{"compound": "Ga3ZnMg3Ge2", "space_group": "P-62m", "method": "r²SCAN", "mean Bader basin volume (Mg) [Å³]": 6.8, "mean Bader basin volume (Zn) [Å³]": 20.2, "mean Bader basin volume (Ga) [Å³]": 20.4, "mean Bader basin volume (Ge) [Å³]": 30.7}
{"compound": "Rh6HfAs4", "space_group": "P-6m2", "method": "r²SCAN", "mean Bader basin volume (Hf) [Å³]": 14.1, "mean Bader basin volume (Rh) [Å³]": 15.8, "mean Bader basin volume (As) [Å³]": 14.7}
{"compound": "SrCrF6", "space_group": "R-3", "method": "r2SCAN+U", "mean Bader basin volume (Sr) [Å³]": 17.8, "mean Bader basin volume (Cr) [Å³]": 6.3, "mean Bader basin volume (F) [Å³]": 15.8}
{"compound": "NbScBa2S6", "space_group": "R-3m", "method": "r²SCAN", "mean Bader basin volume (Ba) [Å³]": 27.6, "mean Bader basin volume (Sc) [Å³]": 9.6, "mean Bader basin volume (Nb) [Å³]": 11.5, "mean Bader basin volume (S) [Å³]": 28.3}
{"compound": "NiMgLa", "space_group": "P-62m", "method": "r²SCAN", "mean Bader basin volume (La) [Å³]": 25.2, "mean Bader basin volume (Mg) [Å³]": 9.4, "mean Bader basin volume (Ni) [Å³]": 32.1}
{"compound": "SnCa4S5", "space_group": "I4/mmm", "method": "r²SCAN", "mean Bader basin volume (Ca) [Å³]": 13.4, "mean Bader basin volume (Sn) [Å³]": 21.7, "mean Bader basin volume (S) [Å³]": 31.9}
{"compound": "HfCuAgSe3", "space_group": "Cmcm", "method": "r²SCAN", "mean Bader basin volume (Ag) [Å³]": 19.7, "mean Bader basin volume (Cu) [Å³]": 12.7, "mean Bader basin volume (Hf) [Å³]": 13.2, "mean Bader basin volume (Se) [Å³]": 26.2}
{"compound": "Sc3CSbN", "space_group": "P-3m1", "method": "r²SCAN", "mean Bader basin volume (Sc) [Å³]": 10.2, "mean Bader basin volume (C) [Å³]": 17.5, "mean Bader basin volume (Sb) [Å³]": 31.2, "mean Bader basin volume (N) [Å³]": 15.4}
{"compound": "ReFe3Sr4O12", "space_group": "Im-3m", "method": "r2SCAN+U", "mean Bader basin volume (Sr) [Å³]": 15.9, "mean Bader basin volume (Fe) [Å³]": 7.3, "mean Bader basin volume (Re) [Å³]": 8.2, "mean Bader basin volume (O) [Å³]": 12.6}
{"compound": "AlSc2Li3S6", "space_group": "C2/m", "method": "r²SCAN", "mean Bader basin volume (Li) [Å³]": 3.7, "mean Bader basin volume (Sc) [Å³]": 9.8, "mean Bader basin volume (Al) [Å³]": 4.8, "mean Bader basin volume (S) [Å³]": 28.7}
{"compound": "Ca2Si8PoO20", "space_group": "I422", "method": "r²SCAN", "mean Bader basin volume (Ca) [Å³]": 11.7, "mean Bader basin volume (Si) [Å³]": 2.8, "mean Bader basin volume (Po) [Å³]": 14.0, "mean Bader basin volume (O) [Å³]": 16.9}
{"compound": "Rh3NiB2", "space_group": "C2/m", "method": "r²SCAN", "mean Bader basin volume (Ni) [Å³]": 10.0, "mean Bader basin volume (Rh) [Å³]": 14.8, "mean Bader basin volume (B) [Å³]": 6.5}
{"compound": "AlTi2N", "space_group": "R-3m", "method": "r²SCAN", "mean Bader basin volume (Ti) [Å³]": 10.2, "mean Bader basin volume (Al) [Å³]": 21.2, "mean Bader basin volume (N) [Å³]": 11.1}
{"compound": "WCu6SiS8", "space_group": "P63mc", "method": "r²SCAN", "mean Bader basin volume (Cu) [Å³]": 13.4, "mean Bader basin volume (W) [Å³]": 13.5, "mean Bader basin volume (Si) [Å³]": 6.3, "mean Bader basin volume (S) [Å³]": 24.5}
{"compound": "Sc2Ir6C", "space_group": "Fm-3m", "method": "r²SCAN", "mean Bader basin volume (Sc) [Å³]": 9.0, "mean Bader basin volume (Ir) [Å³]": 17.1, "mean Bader basin volume (C) [Å³]": 6.5}
{"compound": "Cu3SbTe4", "space_group": "I-42m", "method": "r2SCAN+rVV10", "mean Bader basin volume (Cu) [Å³]": 16.7, "mean Bader basin volume (Sb) [Å³]": 29.6, "mean Bader basin volume (Te) [Å³]": 34.9}
{"compound": "W3CeK2O12", "space_group": "R-3m", "method": "r²SCAN", "mean Bader basin volume (K) [Å³]": 23.6, "mean Bader basin volume (Ce) [Å³]": 15.8, "mean Bader basin volume (W) [Å³]": 8.6, "mean Bader basin volume (O) [Å³]": 16.0}
{"compound": "C14H13AgF6N5P", "space_group": "P-1", "method": "r2SCAN+rVV10", "mean Bader basin volume (Ag) [Å³]": 21.0, "mean Bader basin volume (C) [Å³]": 10.0, "mean Bader basin volume (P) [Å³]": 2.1, "mean Bader basin volume (N) [Å³]": 14.9, "mean Bader basin volume (H) [Å³]": 6.1, "mean Bader basin volume (F) [Å³]": 14.8}
{"compound": "C30H30N6O4", "space_group": "P-1", "method": "r2SCAN+rVV10", "mean Bader basin volume (C) [Å³]": 9.2, "mean Bader basin volume (H) [Å³]": 5.8, "mean Bader basin volume (O) [Å³]": 13.7, "mean Bader basin volume (N) [Å³]": 18.1}
{"compound": "TiVIn2", "space_group": "P4/mmm", "method": "r²SCAN", "mean Bader basin volume (Ti) [Å³]": 14.0, "mean Bader basin volume (V) [Å³]": 14.5, "mean Bader basin volume (In) [Å³]": 23.4}
{"compound": "Al2Cu2Zr", "space_group": "I4/mmm", "method": "r²SCAN", "mean Bader basin volume (Zr) [Å³]": 15.6, "mean Bader basin volume (Cu) [Å³]": 22.3, "mean Bader basin volume (Al) [Å³]": 8.8}
{"compound": "SnCu5", "space_group": "Cmmm", "method": "r²SCAN", "mean Bader basin volume (Cu) [Å³]": 12.3, "mean Bader basin volume (Sn) [Å³]": 17.2}
{"compound": "Ba2Au4InSn3", "space_group": "P-4m2", "method": "r²SCAN", "mean Bader basin volume (Ba) [Å³]": 27.1, "mean Bader basin volume (Au) [Å³]": 28.1, "mean Bader basin volume (In) [Å³]": 22.9, "mean Bader basin volume (Sn) [Å³]": 24.3}
{"compound": "Ni6La12P", "space_group": "Im-3", "method": "r²SCAN", "mean Bader basin volume (La) [Å³]": 28.3, "mean Bader basin volume (Ni) [Å³]": 22.4, "mean Bader basin volume (P) [Å³]": 39.5}